At the r2SCAN+rVV10 with HSE06 band edges level, the AlP(100)/AlNbO₄(001) heterojunction shows a valence band offset (AlP relative to AlNbO₄) of 3.61 eV and a conduction band offset (AlP relative to AlNbO₄) of 0.761 eV.
At the r2SCAN+rVV10 level, Cu2Mg3(AsO4)3 [C2/c] shows a calculated minimum direct band gap of 0.51 eV.
At the r2SCAN+rVV10 with HSE06 band edges level, the AlGaAs₂(100) [zincblende (110)]/Si(100) heterojunction shows a valence band offset (AlGaAs₂ relative to Si) of -0.180 eV.
According to r2SCAN+rVV10 with HSE06 band edges, the BaF₂(111)/MgSe(100) heterojunction has a valence band offset (BaF₂ relative to MgSe) of -4.84 eV and a conduction band offset (BaF₂ relative to MgSe) of 1.45 eV.
According to r2SCAN+rVV10, PdGe(101) on a Ti₂AlN(0001) substrate has a work of separation of 4.13 J/m², a closest atomic contact across the interface of 2.50 Å and a junction contact potential of -0.0569 eV.
At the r2SCAN+rVV10 with HSE06 band edges level, a NiAl(110)/monoclinic HfO₂(10-1) stack (remark: this method failed a lab check: a barrier's change between two metals on one substrate) shows an electron injection barrier of 1.80 eV and a hole injection barrier of 3.86 eV.
According to r2SCAN+rVV10, Cu2BeGeSe4 [I-4] has a ρ of 5.44 g/cm³, a decomposition energy (negative if stable) of 7 meV per atom and a cohesive energy of 3.82 eV atom⁻¹.
According to r2SCAN+rVV10 with HSE06 band edges, the BaO(100)/cubic LaAlO₃(100) heterojunction has a valence band offset (BaO relative to LaAlO₃) of 0.725 eV and a conduction band offset (BaO relative to LaAlO₃) of -0.917 eV.
At the HSE06+SOC level, the In₀.₃₁₂₅Ga₀.₆₈₇₅As₀.₃₁₂₅Sb₀.₆₈₇₅/AlₓGa₁₋ₓSb (x = 0.0625) heterojunction grown on InAs(001) shows a valence band offset (In₀.₃₁₂₅Ga₀.₆₈₇₅As₀.₃₁₂₅Sb₀.₆₈₇₅ relative to Al₀.₀₆₂₅Ga₀.₉₃₇₅Sb) of -0.0888 eV and a calculated Eg(Al₀.₀₆₂₅Ga₀.₉₃₇₅Sb) of 0.652 eV.
According to HSE06+SOC, the AlₓGa₁₋ₓP (x = 0.8125)/GaAs heterojunction grown on GaAs(001) has a conduction band offset (GaAs relative to Al₀.₈₁₂₅Ga₀.₁₈₇₅P) of 0.239 eV, a valence band offset (Al₀.₈₁₂₅Ga₀.₁₈₇₅P relative to GaAs) of -0.788 eV, a calculated Eg(Al₀.₈₁₂₅Ga₀.₁₈₇₅P) of 1.85 eV and a calculated Eg(GaAs) of 1.30 eV.
At the r2SCAN+rVV10 level, AuSn(0001) on a BaMg₂P₂(0001) substrate, lattice match 2 (remark: this method failed a lab check: work of separation) shows a work of separation of 2.14 J/m².
At the r2SCAN meta-GGA level, Nb₀.₆Al₀.₄O₂.₁ on 4H-SiC (remark: a learned potential made the glass) shows a mass density of the insulator of 3.45 g/cm³ and an optical permittivity of the dielectric of 3.34.
At the r2SCAN meta-GGA level, tetragonal Zn₂CdMgS₄ [I-4, no. 82] shows a ρ of 3.79 g/cm³, a decomposition energy (negative if stable) of 17 meV per atom and a cohesive energy of 3.29 eV atom⁻¹.
According to r2SCAN+rVV10, NdCd(110) on a HfSe₂(0001) substrate (remark: this method failed a lab check: work of separation) has a work of separation of 1.32 J/m².
According to r2SCAN+rVV10 with HSE06 band edges, a GaS/Bi₂Te₂S van der Waals heterostructure (remark: this method failed a lab check: barrier for holes) has a valence band offset (Bi₂Te₂S relative to GaS) of 1.17 eV.
According to HSE06+SOC, the CdS₁₋ₓTeₓ (x = 0.4375)/GaSb heterojunction grown on GaSb(110) (remark: this method failed a lab check: barrier for electrons) has a conduction band offset (GaSb relative to CdS₀.₅₆₂₅Te₀.₄₃₇₅) of 0.441 eV.
At the r2SCAN+rVV10 level, AuSn₄(010) on a MoP(10-10) substrate, lattice match 2 shows a work of separation of 1.18 J/m², a closest atomic contact across the interface of 2.51 Å and a junction contact potential of -1.13 eV.
According to r2SCAN+rVV10, CaF₂(110) on a NaTmS₂(10-14) substrate, lattice match 2 has a work of separation of 1.03 J/m², a closest atomic contact across the interface of 2.22 Å and an interface dipole of -1.73 eV.
According to r2SCAN+rVV10, HgF₂(111) on a ZnO(0001)A substrate has a work of separation of 1.86 J/m², a closest atomic contact across the interface of 2.10 Å and an interface dipole of -0.0373 eV.
At the r2SCAN+rVV10 with HSE06 band edges level, the Ag₂GeO₃(010)/CaMgC₂O₆(10-11) heterojunction shows a valence band offset (Ag₂GeO₃ relative to CaMgC₂O₆) of 1.33 eV and a conduction band offset (Ag₂GeO₃ relative to CaMgC₂O₆) of -4.63 eV.
According to HSE06+SOC, the In₀.₆₂₅Al₀.₃₇₅As₀.₉₃₇₅Sb₀.₀₆₂₅/Al₀.₆₈₇₅Ga₀.₃₁₂₅As₀.₅₆₂₅Sb₀.₄₃₇₅ heterojunction grown on InP(001) has a conduction band offset (Al₀.₆₈₇₅Ga₀.₃₁₂₅As₀.₅₆₂₅Sb₀.₄₃₇₅ relative to In₀.₆₂₅Al₀.₃₇₅As₀.₉₃₇₅Sb₀.₀₆₂₅) of 0.663 eV, a valence band offset (In₀.₆₂₅Al₀.₃₇₅As₀.₉₃₇₅Sb₀.₀₆₂₅ relative to Al₀.₆₈₇₅Ga₀.₃₁₂₅As₀.₅₆₂₅Sb₀.₄₃₇₅) of -0.160 eV, a calculated Eg(In₀.₆₂₅Al₀.₃₇₅As₀.₉₃₇₅Sb₀.₀₆₂₅) of 1.02 eV and a calculated Eg(Al₀.₆₈₇₅Ga₀.₃₁₂₅As₀.₅₆₂₅Sb₀.₄₃₇₅) of 1.53 eV.
At the r2SCAN+rVV10 level, WB(001) on a TaB₂(10-11) substrate, lattice match 2 shows a work of separation of 3.82 J/m², a closest atomic contact across the interface of 1.76 Å and a junction contact potential of 0.222 eV.
According to r2SCAN+rVV10, Im-3m K(110) on P-6m2 InSe(0001) has a closest atomic contact across the interface of 3.13 Å and an interface dipole of -2.18 eV.
According to r2SCAN+rVV10 with HSE06 band edges, WS2 on MoSi2N4 has a conduction band offset (WS₂ relative to MoSi₂N₄) of -0.216 eV.
At the r2SCAN+rVV10 level, P63/mmc LaSeF(0001) on P63/mmc WSe2(0001) shows a work of separation of 0.235 J/m², a closest atomic contact across the interface of 2.95 Å and an interface dipole of 0.125 eV.
According to r2SCAN+rVV10, I4/mmm TiAl3(101) on P-4m2 HgCdTe2(001) [zincblende (100)] has a closest atomic contact across the interface of 2.60 Å and an interface dipole of 0.103 eV.
According to r2SCAN+rVV10, a Mg(OH)₂/SbI₃ van der Waals heterostructure has an interlayer binding energy of 10.9 meV/Å², an interlayer distance d of 2.53 Å and an interface dipole of -0.136 eV.
According to HSE06 with r2SCAN's spin-orbit shift, a MoTeSe/MoTe₂ van der Waals heterostructure has a calculated Eg(MoTe₂) of 1.37 eV and a calculated Eg(MoTeSe) of 1.59 eV.
According to r2SCAN+rVV10, Ru₂Si(010) on a body-centered cubic W(110) substrate has a work of separation of 5.46 J/m², a closest atomic contact across the interface of 2.47 Å and a junction contact potential of -0.0892 eV.
According to r2SCAN meta-GGA, hexagonal Lu₄TlN₃ [P6₃/mmc, no. 194] has a magnetic moment per atom of 0.00 μB per atom.
According to r2SCAN meta-GGA, the (11-24) hexagonal GaFeMn surface [P6₃/mmc, no. 194] has a surface energy of 1.66 J/m².
According to r2SCAN meta-GGA, the (013) surface of MoPt2-type VPt2 [Immm] has an E_vac − EF of 4.94 eV.